{"formula": "hexagonal copper trifluoride", "sg": "P6322, #182", "case": "biaxially strained by -1% in the (10-10) plane", "xc": "sX-LDA", "computed bandgap [eV]": 0.33}
{"formula": "rhombohedral YAgOS", "sg": "R-3m, #166", "case": "cell parameters taken from YAgOSe", "xc": "AM05", "computed bandgap [eV]": 0.91}